Computed values

We ran r2SCAN+U+rVV10 shifted to the HSE06 gap on monoclinic FeC$_{2}$O$_{4}$·2H$_{2}$O and found that its direct absorption edge (α = 1 μm⁻¹) is 4.15 eV, its calculated absorption edge offset above E$_{g}$ is 1.33 eV, its direct absorption edge (α = 10 μm⁻¹) is 5.72 eV, its linear absorption coefficient (direct transitions, 589 nm) is 0.00 per μm and its ideal solar cell efficiency for a 0.5 μm thick absorber with direct absorption only is 0.8 %.

When BaNb$_{2}$O$_{6}$ (P4/m) is calculated with r2SCAN shifted to the HSE06 gap, the direct absorption edge (α = 1 μm⁻¹) is 3.93 eV, the calculated absorption edge offset above E$_{g}$ is 0.71 eV, the direct absorption edge (α = 10 μm⁻¹) is 4.20 eV, the linear absorption coefficient (direct transitions, 589 nm) is 0.00 per μm and the ideal solar cell efficiency for a 0.5 μm thick absorber with direct absorption only is 0.1 %.

When Ba3HoInS6 (R-3c) is calculated with r2SCAN+rVV10 shifted to the HSE06 gap (remark: 4f levels left out), the direct absorption edge (α = 1 μm⁻¹) is 3.72 eV, the calculated absorption edge offset above E$_{g}$ is 0.24 eV, the direct absorption edge (α = 10 μm⁻¹) is 3.84 eV, the linear absorption coefficient (direct transitions, 589 nm) is 0.00 per μm and the ideal solar cell efficiency for a 0.5 μm thick absorber with direct absorption only is 0.5 %.

We ran r2SCAN+rVV10 shifted to the HSE06 gap on KSr2ScCl8 (P2/m) and found that its direct absorption edge (α = 1 μm⁻¹) is 5.38 eV, its calculated absorption edge offset above E$_{g}$ is 0.09 eV, its direct absorption edge (α = 10 μm⁻¹) is 5.70 eV, its linear absorption coefficient (direct transitions, 589 nm) is 0.00 per μm and its ideal solar cell efficiency for a 0.5 μm thick absorber with direct absorption only is 0.0 %.

When C$_{2}$H$_{5}$NaO$_{6}$P$_{2}$Zn (P2$_{1}$/c) is calculated with r2SCAN+rVV10 shifted to the HSE06 gap, the direct absorption edge (α = 1 μm⁻¹) is 6.94 eV, the calculated absorption edge offset above E$_{g}$ is 0.36 eV, the direct absorption edge (α = 10 μm⁻¹) is 7.61 eV, the linear absorption coefficient (direct transitions, 589 nm) is 0.00 per μm and the ideal solar cell efficiency for a 0.5 μm thick absorber with direct absorption only is 0.0 %.

We ran r2SCAN shifted to the HSE06 gap on CsNbB$_{2}$O$_{6}$ (Pmn2$_{1}$) and found that its direct absorption edge (α = 1 μm⁻¹) is 5.44 eV, its calculated absorption edge offset above E$_{g}$ is 0.62 eV, its direct absorption edge (α = 10 μm⁻¹) is 5.75 eV, its linear absorption coefficient (direct transitions, 589 nm) is 0.00 per μm and its ideal solar cell efficiency for a 0.5 μm thick absorber with direct absorption only is 0.0 %.

When Na5Li3Ti5O14 (P1) is calculated with r2SCAN shifted to the HSE06 gap, the direct absorption edge (α = 1 μm⁻¹) is 4.99 eV, the calculated absorption edge offset above E$_{g}$ is 0.11 eV, the direct absorption edge (α = 10 μm⁻¹) is 5.06 eV, the linear absorption coefficient (direct transitions, 589 nm) is 0.00 per μm and the ideal solar cell efficiency for a 0.5 μm thick absorber with direct absorption only is 0.0 %.

When C8H8CuN2O6 (P21/c) is calculated with r2SCAN+rVV10 shifted to the HSE06 gap, the direct absorption edge (α = 1 μm⁻¹) is 5.49 eV, the calculated absorption edge offset above E$_{g}$ is 1.04 eV, the direct absorption edge (α = 10 μm⁻¹) is 5.93 eV, the linear absorption coefficient (direct transitions, 589 nm) is 0.00 per μm and the ideal solar cell efficiency for a 0.5 μm thick absorber with direct absorption only is 0.0 %.

When PmHICl (R3m) is calculated with r2SCAN+rVV10 shifted to the HSE06 gap (remark: 4f levels left out), the direct absorption edge (α = 1 μm⁻¹) is 4.43 eV, the calculated absorption edge offset above E$_{g}$ is 0.10 eV, the direct absorption edge (α = 10 μm⁻¹) is 4.49 eV, the linear absorption coefficient (direct transitions, 589 nm) is 0.00 per μm and the ideal solar cell efficiency for a 0.5 μm thick absorber with direct absorption only is 0.0 %.

We ran r2SCAN+rVV10 shifted to the HSE06 gap on C$_{12}$H$_{16}$INO$_{2}$S (P2$_{1}$) and found that its direct absorption edge (α = 1 μm⁻¹) is 4.84 eV, its calculated absorption edge offset above E$_{g}$ is 0.02 eV, its direct absorption edge (α = 10 μm⁻¹) is 4.94 eV, its linear absorption coefficient (direct transitions, 589 nm) is 0.00 per μm and its ideal solar cell efficiency for a 0.5 μm thick absorber with direct absorption only is 0.0 %.

We ran r2SCAN shifted to the HSE06 gap on BiNbO$_{4}$ (C2) and found that its direct absorption edge (α = 1 μm⁻¹) is 4.59 eV, its calculated absorption edge offset above E$_{g}$ is 0.91 eV, its direct absorption edge (α = 10 μm⁻¹) is 4.82 eV, its linear absorption coefficient (direct transitions, 589 nm) is 0.00 per μm and its ideal solar cell efficiency for a 0.5 μm thick absorber with direct absorption only is 0.0 %.

We ran r2SCAN+rVV10 shifted to the HSE06 gap on C$_{14}$H$_{14}$CoO$_{7}$ (C2/c) and found that its direct absorption edge (α = 1 μm⁻¹) is 3.98 eV, its calculated absorption edge offset above E$_{g}$ is 0.34 eV, its direct absorption edge (α = 10 μm⁻¹) is 5.06 eV, its linear absorption coefficient (direct transitions, 589 nm) is 0.00 per μm and its ideal solar cell efficiency for a 0.5 μm thick absorber with direct absorption only is 0.2 %.

When Na$_{5}$TaO$_{5}$ (C2/c) is calculated with r2SCAN shifted to the HSE06 gap, the direct absorption edge (α = 1 μm⁻¹) is 4.30 eV, the calculated absorption edge offset above E$_{g}$ is 0.18 eV, the direct absorption edge (α = 10 μm⁻¹) is 5.73 eV, the linear absorption coefficient (direct transitions, 589 nm) is 0.00 per μm and the ideal solar cell efficiency for a 0.5 μm thick absorber with direct absorption only is 0.0 %.

We ran r2SCAN+U+rVV10 shifted to the HSE06 gap on CoSeO4·5H2O (P-1) and found that its direct absorption edge (α = 1 μm⁻¹) is 5.43 eV, its calculated absorption edge offset above E$_{g}$ is 0.96 eV, its direct absorption edge (α = 10 μm⁻¹) is 6.39 eV, its linear absorption coefficient (direct transitions, 589 nm) is 0.00 per μm and its ideal solar cell efficiency for a 0.5 μm thick absorber with direct absorption only is 0.0 %.

We ran r2SCAN+U shifted to the HSE06 gap on Y2NiGeO6 (P21/c) and found that its direct absorption edge (α = 1 μm⁻¹) is 5.32 eV, its calculated absorption edge offset above E$_{g}$ is 0.34 eV, its direct absorption edge (α = 10 μm⁻¹) is 5.96 eV, its linear absorption coefficient (direct transitions, 589 nm) is 0.00 per μm and its ideal solar cell efficiency for a 0.5 μm thick absorber with direct absorption only is 0.0 %.

When Au(NO$_{2}$)(NO$_{3}$)$_{4}$ (P2$_{1}$/c) is calculated with r2SCAN+rVV10 shifted to the HSE06 gap, the direct absorption edge (α = 1 μm⁻¹) is 3.79 eV, the calculated absorption edge offset above E$_{g}$ is 0.02 eV, the direct absorption edge (α = 10 μm⁻¹) is 3.83 eV, the linear absorption coefficient (direct transitions, 589 nm) is 0.00 per μm and the ideal solar cell efficiency for a 0.5 μm thick absorber with direct absorption only is 0.3 %.

When Ba$_{3}$Bi(BO$_{3}$)$_{3}$ (R$\bar{3}$) is calculated with r2SCAN shifted to the HSE06 gap + SOC, the direct absorption edge (α = 1 μm⁻¹) is 3.95 eV, the calculated absorption edge offset above E$_{g}$ is 0.01 eV, the direct absorption edge (α = 10 μm⁻¹) is 4.18 eV, the linear absorption coefficient (direct transitions, 589 nm) is 0.00 per μm and the ideal solar cell efficiency for a 0.5 μm thick absorber with direct absorption only is 0.0 %.

When KCdPO$_{4}$ (Cmcm) is calculated with r2SCAN shifted to the HSE06 gap, the direct absorption edge (α = 1 μm⁻¹) is 5.77 eV, the calculated absorption edge offset above E$_{g}$ is 1.40 eV, the direct absorption edge (α = 10 μm⁻¹) is 6.40 eV, the linear absorption coefficient (direct transitions, 589 nm) is 0.00 per μm and the ideal solar cell efficiency for a 0.5 μm thick absorber with direct absorption only is 0.0 %.

When K2Ti(IO3)6 (R-3) is calculated with r2SCAN shifted to the HSE06 gap, the direct absorption edge (α = 1 μm⁻¹) is 4.15 eV, the calculated absorption edge offset above E$_{g}$ is 0.14 eV, the direct absorption edge (α = 10 μm⁻¹) is 4.17 eV, the linear absorption coefficient (direct transitions, 589 nm) is 0.00 per μm and the ideal solar cell efficiency for a 0.5 μm thick absorber with direct absorption only is 0.0 %.

We ran r2SCAN shifted to the HSE06 gap on Sr$_{4}$Mg$_{3}$F$_{14}$ (P$\bar{6}$2m) and found that its direct absorption edge (α = 1 μm⁻¹) is 9.28 eV, its calculated absorption edge offset above E$_{g}$ is 0.02 eV, its direct absorption edge (α = 10 μm⁻¹) is 10.03 eV, its linear absorption coefficient (direct transitions, 589 nm) is 0.00 per μm and its ideal solar cell efficiency for a 0.5 μm thick absorber with direct absorption only is 0.0 %.

When RbBrF$_{2}$ (R$\bar{3}$m) is calculated with r2SCAN shifted to the HSE06 gap, the direct absorption edge (α = 1 μm⁻¹) is 6.90 eV, the calculated absorption edge offset above E$_{g}$ is 2.29 eV, the direct absorption edge (α = 10 μm⁻¹) is 7.00 eV, the linear absorption coefficient (direct transitions, 589 nm) is 0.00 per μm and the ideal solar cell efficiency for a 0.5 μm thick absorber with direct absorption only is 0.0 %.

We ran r2SCAN shifted to the HSE06 gap on LiCdPO4 (Pna21) and found that its direct absorption edge (α = 1 μm⁻¹) is 6.20 eV, its calculated absorption edge offset above E$_{g}$ is 0.97 eV, its direct absorption edge (α = 10 μm⁻¹) is 6.99 eV, its linear absorption coefficient (direct transitions, 589 nm) is 0.00 per μm and its ideal solar cell efficiency for a 0.5 μm thick absorber with direct absorption only is 0.0 %.

When ordered Hf$_{0.25}$Zr$_{0.75}$O$_{2}$ (P1) is calculated with r2SCAN shifted to the HSE06 gap, the direct absorption edge (α = 1 μm⁻¹) is 5.87 eV, the calculated absorption edge offset above E$_{g}$ is 0.33 eV, the direct absorption edge (α = 10 μm⁻¹) is 6.17 eV, the linear absorption coefficient (direct transitions, 589 nm) is 0.00 per μm and the ideal solar cell efficiency for a 0.5 μm thick absorber with direct absorption only is 0.0 %.

We ran r2SCAN+rVV10 shifted to the HSE06 gap on K$_{2}$Tl$_{2}$PbCl$_{6}$ (C2/m) and found that its direct absorption edge (α = 1 μm⁻¹) is 4.25 eV, its calculated absorption edge offset above E$_{g}$ is 0.12 eV, its direct absorption edge (α = 10 μm⁻¹) is 4.53 eV, its linear absorption coefficient (direct transitions, 589 nm) is 0.00 per μm and its ideal solar cell efficiency for a 0.5 μm thick absorber with direct absorption only is 0.0 %.

We ran r2SCAN+rVV10 shifted to the HSE06 gap on C14H11ClN2OS (P-1) and found that its direct absorption edge (α = 1 μm⁻¹) is 3.27 eV, its calculated absorption edge offset above E$_{g}$ is 0.04 eV, its direct absorption edge (α = 10 μm⁻¹) is 3.34 eV, its linear absorption coefficient (direct transitions, 589 nm) is 0.00 per μm and its ideal solar cell efficiency for a 0.5 μm thick absorber with direct absorption only is 2.5 %.

When Ni-MOF-74 (C$_{8}$H$_{2}$Ni$_{2}$O$_{6}$) is calculated with r2SCAN+rVV10 shifted to the HSE06 gap, the direct absorption edge (α = 1 μm⁻¹) is 2.89 eV, the calculated absorption edge offset above E$_{g}$ is 0.01 eV, the direct absorption edge (α = 10 μm⁻¹) is 2.97 eV, the linear absorption coefficient (direct transitions, 589 nm) is 0.00 per μm and the ideal solar cell efficiency for a 0.5 μm thick absorber with direct absorption only is 4.2 %.

When Sn(SO3)2 (P21/c) is calculated with r2SCAN shifted to the HSE06 gap, the direct absorption edge (α = 1 μm⁻¹) is 4.85 eV, the calculated absorption edge offset above E$_{g}$ is 0.47 eV, the direct absorption edge (α = 10 μm⁻¹) is 5.26 eV, the linear absorption coefficient (direct transitions, 589 nm) is 0.00 per μm and the ideal solar cell efficiency for a 0.5 μm thick absorber with direct absorption only is 0.0 %.

When KCrP$_{2}$S$_{7}$ (C2) is calculated with r2SCAN shifted to the HSE06 gap, the direct absorption edge (α = 1 μm⁻¹) is 3.11 eV, the calculated absorption edge offset above E$_{g}$ is 0.06 eV, the direct absorption edge (α = 10 μm⁻¹) is 3.47 eV, the linear absorption coefficient (direct transitions, 589 nm) is 0.00 per μm and the ideal solar cell efficiency for a 0.5 μm thick absorber with direct absorption only is 3.3 %.

We ran r2SCAN shifted to the HSE06 gap on LiSbTe$_{3}$O$_{12}$ (P2) and found that its direct absorption edge (α = 1 μm⁻¹) is 4.05 eV, its calculated absorption edge offset above E$_{g}$ is 0.58 eV, its direct absorption edge (α = 10 μm⁻¹) is 4.83 eV, its linear absorption coefficient (direct transitions, 589 nm) is 0.00 per μm and its ideal solar cell efficiency for a 0.5 μm thick absorber with direct absorption only is 0.0 %.

When Ca$_{2}$Bi$_{10}$O$_{17}$ (Cm) is calculated with r2SCAN+rVV10 shifted to the HSE06 gap, the direct absorption edge (α = 1 μm⁻¹) is 3.14 eV, the calculated absorption edge offset above E$_{g}$ is 0.23 eV, the direct absorption edge (α = 10 μm⁻¹) is 3.44 eV, the linear absorption coefficient (direct transitions, 589 nm) is 0.00 per μm and the ideal solar cell efficiency for a 0.5 μm thick absorber with direct absorption only is 3.5 %.

We ran r2SCAN+U+rVV10 shifted to the HSE06 gap on Sr$_{2}$FeO$_{3}$Br (P4/nmm) and found that its direct absorption edge (α = 1 μm⁻¹) is 4.03 eV, its calculated absorption edge offset above E$_{g}$ is 0.13 eV, its direct absorption edge (α = 10 μm⁻¹) is 4.20 eV, its linear absorption coefficient (direct transitions, 589 nm) is 0.00 per μm and its ideal solar cell efficiency for a 0.5 μm thick absorber with direct absorption only is 0.0 %.

We ran r2SCAN shifted to the HSE06 gap on ordered Rb$_{0.5}$K$_{0.5}$AuF$_{4}$ (I$\bar{4}$) and found that its direct absorption edge (α = 1 μm⁻¹) is 4.80 eV, its calculated absorption edge offset above E$_{g}$ is 0.17 eV, its direct absorption edge (α = 10 μm⁻¹) is 6.39 eV, its linear absorption coefficient (direct transitions, 589 nm) is 0.00 per μm and its ideal solar cell efficiency for a 0.5 μm thick absorber with direct absorption only is 0.0 %.